AgBe2AlTe4 (Pmn21, No. 31); an optimally tuned hybrid (PBE-based, with a spin-orbit correction); calculated excess of the least direct gap over the band gap, by the optimally tuned hybrid 0.40 eV
chalcopyrite GaAlAs2 (I-42d); an optimally tuned hybrid (PBE-based, with a spin-orbit correction); calculated excess of the least direct gap over the band gap, by the optimally tuned hybrid 0.00 eV
Ca3CuGa2P3S (R3m); an optimally tuned hybrid (PBE-based, with a spin-orbit correction); calculated excess of the least direct gap over the band gap, by the optimally tuned hybrid 0.48 eV
ScWN3 (R3c, No. 161); an optimally tuned hybrid (PBE-based, with a spin-orbit correction); calculated excess of the least direct gap over the band gap, by the optimally tuned hybrid 0.03 eV
MgBe3Te4 (P-4m2, No. 115); an optimally tuned hybrid (PBE-based, with a spin-orbit correction); calculated excess of the least direct gap over the band gap, by the optimally tuned hybrid 0.00 eV
Li2CaO2 (P-3m1, No. 164); an optimally tuned hybrid (PBE-based); calculated excess of the least direct gap over the band gap, by the optimally tuned hybrid 0.19 eV; tuned share of exact exchange at short range 31.3 %; spread of the Wannier function that it's tuned on 1.04 Å²
PtGe3O8 (P-421m, No. 113); an optimally tuned hybrid (PBE-based, with a spin-orbit correction); calculated excess of the least direct gap over the band gap, by the optimally tuned hybrid 0.00 eV
ilmenite cadmium metastannate (R-3, No. 148); an optimally tuned hybrid (PBE-based, with a spin-orbit correction); calculated excess of the least direct gap over the band gap, by the optimally tuned hybrid 0.07 eV
B4AsP3 (I-42m); an optimally tuned hybrid (PBE-based, with a spin-orbit correction); calculated excess of the least direct gap over the band gap, by the optimally tuned hybrid 0.16 eV
perovskite cadmium hafnate; an optimally tuned hybrid (PBE-based, with a spin-orbit correction); calculated excess of the least direct gap over the band gap, by the optimally tuned hybrid 0.00 eV
chalcopyrite BeSnP2; an optimally tuned hybrid (PBE-based, with a spin-orbit correction); calculated excess of the least direct gap over the band gap, by the optimally tuned hybrid 0.13 eV
PbSc2Se4 (Pnma, No. 62); an optimally tuned hybrid (PBE-based, with a spin-orbit correction); calculated excess of the least direct gap over the band gap, by the optimally tuned hybrid 0.33 eV
Ca6Cd2As2S5 (R-3m, No. 166); an optimally tuned hybrid (PBE-based, with a spin-orbit correction); calculated excess of the least direct gap over the band gap, by the optimally tuned hybrid 0.58 eV
La3CuSnSe7 (P63, No. 173); an optimally tuned hybrid (PBE-based, with a spin-orbit correction); calculated excess of the least direct gap over the band gap, by the optimally tuned hybrid 0.08 eV
PbHf2GeO8 (I-42m, No. 121); an optimally tuned hybrid (PBE-based, with a spin-orbit correction); calculated excess of the least direct gap over the band gap, by the optimally tuned hybrid 0.12 eV
K2ZnH2Te (Pmmn, No. 59); an optimally tuned hybrid (PBE-based, with a spin-orbit correction); calculated excess of the least direct gap over the band gap, by the optimally tuned hybrid 0.04 eV